DFT results

Task: estimate the r²SCAN result for Tc on Ga's site in β-Ga2O3 (C2/m) (on the Ga site with 6 O neighbours at a mean 2.00 Å, net spin 2 μB at charge +2 and 3 μB at charge +1) (remark: the host also self-traps holes; from an extrapolated curve; such barriers missed their lab check, and real ones can be far lower).
Answer: Marcus barrier height for hole trapping at the defect with charge +1 0.08 eV

Q: What does DD-r²SCAN give for Rh on Si's site in zinc-blende SiGe (F-43m) (an ordered alloy, net spin 1 μB at charge 0 and 0 μB at charge -1) (remark: the same atoms are lower as another defect; such barriers missed their lab check, and real ones can be far lower)?
A: The Marcus barrier for electron capture in charge state 0 is 0.02 eV and the Marcus barrier height for hole trapping at the defect with charge -1 is 0.55 eV.

Task: estimate the DD-r²SCAN result for an osmium substitutional (OsC) in cubic diamond (C) (spin state with total moment 1 μB for defect charge +1 and 0 μB for defect charge 0) (remark: such barriers missed their lab check, and real ones can be far lower).
Answer: Marcus barrier height for hole trapping at the defect with charge 0 1.24 eV

Task: estimate the DD-r²SCAN result for a phosphorus substitutional on nitrogen (PN) in beta-Si3N4 (nitrogen site having 3 silicon neighbours, mean distance 1.74 Å, excess of spin-up over spin-down worth 0 μB at charge 0 and 1 μB at charge -1) (remark: one charge is never the lowest (negative U); the carrier changes its orbital on the way; such barriers missed their lab check, and real ones can be far lower).
Answer: Marcus barrier for electron capture in charge state 0 0.03 eV

Task: estimate the r²SCAN result for a ruthenium substitutional on aluminum (RuAl) in 2H-AlN (spin state with total moment 0 μB for defect charge +1 and 1 μB for defect charge 0) (remark: such barriers missed their lab check, and real ones can be far lower).
Answer: Marcus barrier for electron capture in charge state +1 1.20 eV, classical activation energy for hole capture at charge 0, from the CC diagram 1.00 eV and Marcus barrier height for hole trapping at the defect with charge 0 0.86 eV

Task: estimate the DD-r²SCAN result for interstitial fluorine (F_i) in baddeleyite-type HfO2 (spin-polarized, total moment 1 μB at charge state 0 and 0 μB at charge state -1, not the lowest-energy structure but a metastable one at charge state -1) (remark: the host also self-traps holes; such barriers missed their lab check, and real ones can be far lower).
Answer: Marcus barrier height for hole trapping at the defect with charge -1 0.03 eV

Task: estimate the DD-r²SCAN result for interstitial Rh in 4H-SiC (P63mc) (net spin 2 μB at charge +1 and 1 μB at charge 0, in a metastable form at charge 0) (remark: the spin is unsure; the carrier changes its orbital on the way; one vibration describes it poorly; such barriers missed their lab check, and real ones can be far lower).
Answer: Marcus barrier for electron capture in charge state +1 0.17 eV

Q: What does r²SCAN give for a molybdenum substitutional on indium (MoIn) in bixbyite In2O3 (Ia-3) (indium site having 6 oxygen neighbours, mean distance 2.19 Å, excess of spin-up over spin-down worth 0 μB at charge +3 and 1 μB at charge +2) (remark: the host also self-traps holes; from an extrapolated curve; such barriers missed their lab check, and real ones can be far lower)?
A: The Marcus barrier height for hole trapping at the defect with charge +2 is 0.04 eV.

Q: What does DD-r²SCAN give for the calcium-vacancy pair (CaGa–VN) in wurtzite GaN (spin state with total moment 0 μB for defect charge +2 and 1 μB for defect charge +1) (remark: such barriers missed their lab check, and real ones can be far lower)?
A: The Marcus barrier for electron capture in charge state +2 is 0.84 eV, the classical activation energy for hole capture at charge +1, from the CC diagram is 0.02 eV and the Marcus barrier height for hole trapping at the defect with charge +1 is 0.01 eV.

Task: estimate the HSE06 result for an osmium substitutional on gallium (OsGa) in InGaZnO4 (P2/m) (ordered cations, spin moment of 2 μB in the +1 charge state and 3 μB in the 0 charge state) (remark: a lower electronic state was found; from an extrapolated curve; such barriers missed their lab check, and real ones can be far lower).
Answer: Marcus barrier for electron capture in charge state +1 0.19 eV and Marcus barrier height for hole trapping at the defect with charge 0 0.55 eV

Q: What does HISS give for the boron-vacancy pair (BSi–VO) in alpha-quartz SiO2 (spin-polarized, total moment 0 μB at charge state +1 and 1 μB at charge state 0, not the lowest-energy structure but a metastable one at charge state 0) (remark: other motions may carry the capture; one vibration describes it poorly; from an extrapolated curve; such barriers missed their lab check, and real ones can be far lower)?
A: The Marcus barrier height for hole trapping at the defect with charge 0 is 0.41 eV.

Q: What does r²SCAN give for a zirconium vacancy (VZr) in monoclinic ZrO2 (spin-polarized, total moment 1 μB at charge state -1 and 0 μB at charge state -2, not the lowest-energy structure but a metastable one at charge state -1) (remark: one charge is never the lowest (negative U); from an extrapolated curve; such barriers missed their lab check, and real ones can be far lower)?
A: The Marcus barrier for electron capture in charge state -1 is 0.48 eV.

Q: What does HSE06 give for a vacancy of Al in alpha-Al2O3 (R-3c) (net spin 1 μB at charge -2 and 0 μB at charge -3) (remark: the carrier changes its orbital on the way; such barriers missed their lab check, and real ones can be far lower)?
A: The Marcus barrier height for hole trapping at the defect with charge -3 is 0.07 eV.

Q: What does DD-r²SCAN give for interstitial iridium (Ir_i) in zinc-blende GaAs (spin-polarized, total moment 2 μB at charge state +1 and 1 μB at charge state 0, not the lowest-energy structure but a metastable one at charge state +1) (remark: the spin is unsure; such barriers missed their lab check, and real ones can be far lower)?
A: The Marcus barrier height for hole trapping at the defect with charge 0 is 0.01 eV.

Q: What does DD-r²SCAN give for interstitial zinc (Zn_i) in Ge-I (spin state with total moment 1 μB for defect charge +1 and 0 μB for defect charge 0) (remark: such barriers missed their lab check, and real ones can be far lower)?
A: The Marcus barrier for electron capture in charge state +1 is 2.48 eV and the classical activation energy for hole capture at charge 0, from the CC diagram is 2.13 eV.

Q: What does HSE06 give for a silver substitutional on zinc (AgZn) in wurtzite ZnO (spin state with total moment 2 μB for defect charge +1 and 1 μB for defect charge 0) (remark: such barriers missed their lab check, and real ones can be far lower)?
A: The Marcus barrier for electron capture in charge state +1 is 1.35 eV, the classical activation energy for hole capture at charge 0, from the CC diagram is 0.03 eV and the Marcus barrier height for hole trapping at the defect with charge 0 is 0.03 eV.

Task: estimate the HISS result for a silicon vacancy (VSi) in sinoite (Si2N2O) (spin-polarized, total moment 0 μB at charge state -2 and 1 μB at charge state -3, not the lowest-energy structure but a metastable one at charge state -3) (remark: a lower electronic state was found; other motions may carry the capture; the carrier changes its orbital on the way; one vibration describes it poorly; such barriers missed their lab check, and real ones can be far lower).
Answer: Marcus barrier height for hole trapping at the defect with charge -3 0.07 eV

Q: What does DD-r²SCAN give for Ni on Si's site in diamond cubic Si (Fd-3m) (net spin 0 μB at charge 0 and 1 μB at charge -1) (remark: the spin is unsure; other motions may carry the capture; the carrier changes its orbital on the way; such barriers missed their lab check, and real ones can be far lower)?
A: The Marcus barrier height for hole trapping at the defect with charge -1 is 0.39 eV.

Q: What does r²SCAN give for Ir on In's site in zinc-blende InP (F-43m) (net spin 1 μB at charge +1 and 2 μB at charge 0) (remark: the spin is unsure; such barriers missed their lab check, and real ones can be far lower)?
A: The Marcus barrier for electron capture in charge state +1 is 0.17 eV and the Marcus barrier height for hole trapping at the defect with charge 0 is 0.31 eV.

Task: estimate the HSE06 result for a cobalt substitutional on boron (CoB) in cubic BAs (spin state with total moment 2 μB for defect charge 0 and 3 μB for defect charge -1) (remark: such barriers missed their lab check, and real ones can be far lower).
Answer: Marcus barrier height for hole trapping at the defect with charge -1 0.21 eV